Calculated properties

We ran PBEsol on W substituting for Sc in ScTe (P63/mmc) (25% W) and found that its mean density of states in a window of roughly ±0.4 eV centred on E_F is 0.700 states/eV per atom.

When the point defect Au(i)[0] in tetragonal Ba-Sr-Au compound Ba2SrAu (P4/mmm, No. 123) (32-site supercell) is calculated with r²SCAN, the mean density of states in a window of roughly ±0.4 eV centred on E_F is 0.927 states/eV per atom.

When the point defect Sc(Rh)[0] in cubic Sc-Rh-Ni compound ScRhNi4 (F-43m, No. 216) (24-site supercell) is calculated with TPSS, the mean density of states in a window of roughly ±0.4 eV centred on E_F is 1.219 states/eV per atom, the spin polarization ratio near the Fermi energy is -17.95 %, the total magnetization of the cell is 4.74 Bohr magnetons and the largest local spin magnetic moment μ_spin is 0.279 Bohr magnetons.

When the point defect F(C) (site 1 of 2) in trigonal Nb4WC2N3 (P3m1, No. 156) (1 in every 8 substituted) is calculated with r²SCAN+rVV10, the mean density of states in a window of roughly ±0.4 eV centred on E_F is 0.250 states/eV per atom.

We ran PBEsol on Ag substituting for Cu in Pd4Cu (I4/mmm) (1 in 5) and found that its mean density of states in a window of roughly ±0.4 eV centred on E_F is 1.460 states/eV per atom.

When BaCaPtAl (R3m) is calculated with LDA, the mean density of states in a window of roughly ±0.4 eV centred on E_F is 0.913 states/eV per atom.

We ran LDA on HfGe (Fm-3m) and found that its mean density of states in a window of roughly ±0.4 eV centred on E_F is 0.274 states/eV per atom.

We ran r²SCAN+rVV10 on Cd substituting for In in Co3InN (Pm-3m) (1 in 7) and found that its mean density of states in a window of roughly ±0.4 eV centred on E_F is 0.406 states/eV per atom, its spin polarization ratio near the Fermi energy is -52.24 %, its total magnetization of the cell is 23.45 Bohr magnetons and its largest local spin magnetic moment μ_spin is 1.155 Bohr magnetons.